Calculated properties

[DFT (LDA)] molybdenum ditelluride (space group P-6m2, no. 187): mean electron effective mass = 0.48 m_e
[DFT-r2SCAN] ZnCdMg2Se4 (space group I-42m, no. 121), (100)-oriented surface, t_film = 8.9 Å: electron affinity = 5.51 eV
[DFT-PBEsol] Zr3Pd3NiAs4 (space group Pm): density of states within about 0.4 eV of the Fermi level = 0.323 states/eV per atom
[DFT-r2SCAN] Sc4TiIn5 (space group P4/mmm): volume = 21.6 Å³/atom
[vdW-DF-cx] TaMoS4 (space group Pmma), sheet, 2 layers: work function = 6.09 eV
[r2SCAN+rVV10] Zn6Cu2Mn (space group C2/m, no. 12), (001)-oriented surface, t_film = 11.3 Å (remark: not the ground state; doubtful: it includes the strain energy of another functional's geometry): surface energy = 1.53 J/m2
[r2SCAN+SOC] Hf2Pd3Ag (space group P4mm), (110) surface, 9.7 Å film (remark: doubtful: it includes the strain energy of another functional's geometry): surface energy = 1.66 J/m2
[r2SCAN+D3(BJ)-ATM] indium monosulfide, Ge dopant on an In site in a sheet, on 1 of 18 sublattice sites (remark: doubtful): net spin moment of the cell = 0.500 μB, largest spin moment on one atom = 0.074 μB
[DFT-PBEsol] InGa5Sb3Bi3 (space group Pmm2, no. 25): volume = 31.1 Å³/atom
[r2SCAN+rVV10] ZnCo2Ge (space group P4/mmm, no. 123), (110)-oriented surface, t_film = 8.0 Å: theoretical band gap = 0.00 eV
[DFT-r2SCAN] PtCuSb (space group Cmce, no. 64), (001)-oriented surface, t_film = 12.9 Å: work function = 4.74 eV
[DFT-HSE06] Al2NiIr2MnZr2 (space group P-4m2, no. 115), Ta dopant on a Zr site, on 1 of 8 sublattice sites (remark: doubtful: it includes the strain energy of another functional's geometry): substitution energy = -0.06 eV
[PET-MAD-S 1.6 (machine-learned potential)] antifluorite potassium polonide: shear modulus (Hill average) = 6.74 GPa, Young's modulus (Hill average) = 17.07 GPa, elastic constant C11 = 21.99 GPa, elastic constant C12 = 7.28 GPa, elastic constant C44 = 6.36 GPa, Poisson's ratio (Hill average) = 0.267
[DFT-r2SCAN] ZnCaBa (space group I4mm, no. 107): density of states within about 0.2 eV of the Fermi level = 0.983 states/eV per atom, mean Fermi velocity = 3.576 10⁵ m/s
[DFT-r2SCAN] BiAs3 (space group R-3m, no. 166), (0001)-oriented surface, t_film = 3.7 Å: theoretical band gap = 1.31 eV
[HLE17] CrRb3H6 (space group Fm-3m, no. 225): net magnetic moment = 0.30 μB/atom
[DFT-HSE06] Sn2Al3CoSc3 (space group P-62m, no. 189), (10-10)-oriented surface, t_film = 6.0 Å (remark: doubtful: it includes the strain energy of another functional's geometry): surface energy = 1.16 J/m2
[DFT-PBEsol] Pt9FeCr2 (space group P4/mmm, no. 123), neutral Fe monovacancy, 48-atom simulation cell: density of states within about 0.4 eV of the Fermi level = 1.092 states/eV per atom, spin polarisation near the Fermi level = 35.65 %, net spin moment of the cell = 34.15 μB, largest spin moment on one atom = 3.338 μB
[r2SCAN+SOC] CaMgLa2 (space group P4mm), (110) surface, 5.2 Å film (remark: doubtful: it includes the strain energy of another functional's geometry): surface energy = 0.65 J/m2
[DFT-HSE06] Si2CSn (space group Ama2, no. 40): theoretical band gap = 0.00 eV
[DFT-r2SCAN] Al4NiIr2Ru (space group P4mm, no. 99): density of states within about 0.2 eV of the Fermi level = 0.205 states/eV per atom
[DFT-HSE06] Al4Pt2MoNb (space group Pmm2, no. 25): density of states within about 0.4 eV of the Fermi level = 0.462 states/eV per atom
[r2SCAN+rVV10+SOC] Pb2SeTe (space group Pmmn, no. 59), (100)-oriented surface, t_film = 13.3 Å (remark: doubtful: it includes the strain energy of another functional's geometry): surface energy = 0.37 J/m2
[vdW-DF2] Ni2CaO5 (space group Pmmn, no. 59): density of states within about 0.4 eV of the Fermi level = 0.380 states/eV per atom, spin polarisation near the Fermi level = -10.48 %, largest spin moment on one atom = 0.719 μB
[RS-DDH] Zr2Hf3S9Se (space group P3m1, no. 156), Cl dopant on a S site (site 7 of 9), on 1 of 27 sublattice sites (remark: doubtful): theoretical widest gap near the Fermi level = 0.667 eV, net spin moment of the cell = 0.500 μB, largest spin moment on one atom = 0.109 μB
[DFT-PBEsol] U2CrN3 (space group Immm): density of states within about 0.4 eV of the Fermi level = 1.288 states/eV per atom, spin polarisation near the Fermi level = 26.91 %, largest spin moment on one atom = 0.755 μB
[DFT-PBEsol] WTa2Ge3Si3 (space group C2, no. 5), (001)-oriented surface, t_film = 6.6 Å: density of states within about 0.2 eV of the Fermi level = 0.734 states/eV per atom
[DFT-r2SCAN] Sn4Ga2Mn6Y (space group P6/mmm, no. 191), Cd dopant on a Sn site (8-fold site), on 1 of 12 sublattice sites: density of states within about 0.4 eV of the Fermi level = 0.642 states/eV per atom, spin polarisation near the Fermi level = -36.92 %, net spin moment of the cell = 46.39 μB, largest spin moment on one atom = 2.932 μB
[DFT-PBEsol] ScSbTe3 (space group Pnma, no. 62) (remark: doubtful): mean electron effective mass = 1.12 m_e
[DFT-HSE06] Cu2ZnSiSTe3 (space group Cm), Cd substituting for Zn, 1 in 4: theoretical widest gap near the Fermi level = 1.210 eV, theoretical gap between filled and empty levels = 1.210 eV
[DFT-r2SCAN] Au2Ag3 (space group Fdd2): density of states within about 0.2 eV of the Fermi level = 0.264 states/eV per atom
[DFT-r2SCAN] Ga3Al2P4As (space group Cm, no. 8): lattice constant a = 6.737 Å, lattice constant b = 3.891 Å, lattice constant c = 16.04 Å, density = 3.686 g/cm³, mean distance to the nearest neighbour = 2.370 Å, mean distance from Ga to its 4 nearest neighbours = 2.379 Å